Calculations on an In atom (neighbours O at 2.03, 2.04, 2.20 and 2.22 Å; nearest metal In at 3.27 Å; 2.3 Å from the defect) at an O vacancy (charge +2; the missing O was bonded to 3 In; nearest metals In at 2.2 Å, In at 2.3 Å, In at 2.6 Å, Ga at 3.3 Å and Zn at 3.7 Å) in InGaZnO$_4$ (amorphous, low density, 4.75 g/cm³) with HSE06 on r2SCAN geometries (remark: such values missed their lab check, which had only other elements; a learned potential made the glass; includes a lasting rearrangement of the glass) yield a ¹¹⁵In quadrupolar coupling constant C_Q of -467 MHz and a quadrupole asymmetry parameter η of 0.54. With DD-r2SCAN + one-dimensional multiphonon theory with HSE06 coupling, we obtain for the gallium-hydrogen pair (Ga$_{Si}$–H$_{i}$) in α-quartz O$_2$Si [P3$_2$21] (overall spin moment 0 μB when the defect charge is 0, 1 μB when it is -1) (remark: it has rearranged away from the named sites; one charge is never the lowest (negative U); one vibration describes it poorly; from an extrapolated curve; such values missed their lab check badly, and real capture can be far faster) a direct multiphonon-emission cross section for conduction-band electron capture at 300 K, q = 0 of 1.2e-22 cm².